First-principles data

amorphous InGaZnO4 of low density (5.53 g/cm³), Ga atom (bonded to 5 O; 3.86 Å from the defect) at interstitial H (charge -1; as H on metal; nearest metals Ga at 1.7 Å, Zn at 1.8 Å, Zn at 2.1 Å, Zn at 3.3 Å and Ga at 3.7 Å)
functional: DFT (r2SCAN)
remark: such values missed their lab check; a learned potential made the glass; usually not the lowest form at this charge; includes a lasting rearrangement of the glass
⁷¹Ga quadrupole coupling C_Q (eQV_zz/h): -11.3 MHz
η (EFG): 0.68

amorphous Ga2O3, Ga atom (bonded to 4 O; 3.66 Å from the defect) at an O vacancy holding two H (charge 0; as two H on metals; the missing O was bonded to 3 Ga; nearest metals Ga at 1.7 Å, Ga at 1.9 Å, Ga at 2.1 Å, Ga at 2.9 Å and Ga at 3.2 Å)
functional: HSE06 on r2SCAN geometries
remark: such values missed their lab check; a learned potential made the glass
⁷¹Ga quadrupole coupling C_Q (eQV_zz/h): 2.4 MHz